We ran r2SCAN+rVV10 on the etch step (*Si)SiF3 → *SiF + SiF2(g) (SiF2 leaving; once the site has reacted with 2 F2) on Si(110), with one F on each top Si atom (1.25 nm² cell) and found that its change Δp in the outward component of the cell's electric dipole moment from the starting surface to the activated complex is 0.09 e Å and its Hirshfeld partial charge on the reacting fluorine in the transition state is -0.19 e.
When an O atom (bonded to 2 In and 1 Ga; 2.66 Å from the defect) at interstitial H (charge -1; as a hydroxyl; nearest metals Zn at 2.4 Å, In at 2.5 Å, In at 2.5 Å, In at 2.6 Å and In at 2.9 Å) in amorphous InGaZnO_x (In/Ga/Zn molar ratio 2/3/1) is calculated with r²SCAN (remark: such values missed their lab check; a learned potential made the glass; metals trap two of the electrons, and in HSE06 such forms are almost never as stable as charge +1; includes a lasting rearrangement of the glass), the ¹⁷O quadrupolar coupling constant C_Q is 5.32 MHz and the quadrupolar asymmetry parameter ηQ is 0.77.
When the reaction GaCl* + F* + SiCl4(g) → GaCl2* + SiFCl3(g) at a top Ga atom (originally bonded to 3 N and 3 F) on GaN(0001), with three F for every four top Ga atoms (1.40 nm² cell) is calculated with HSE06-D3(BJ)//r2SCAN+rVV10 (remark: not checked against measurements; the polar slab has an unscreened field), the ligand uptake energy (negative = exothermic) is -0.99 eV.
We ran r2SCAN+rVV10 on a freestanding (100)-oriented film of GeO₂ in the α-PbO₂ structure (Pbcn, 5 cation layers thick) (indexed on a 4.3 × 5.3 × 4.8 Å cell, bare) (remark: not checked against measurements) and found that its ECN of cation layer 1 from each surface, averaged over the two sides is 4.8, its ECN of cation layer 2 from each surface, averaged over the two sides is 5.9 and its ECN of cation layer 3 from each surface, averaged over the two sides is 6.0.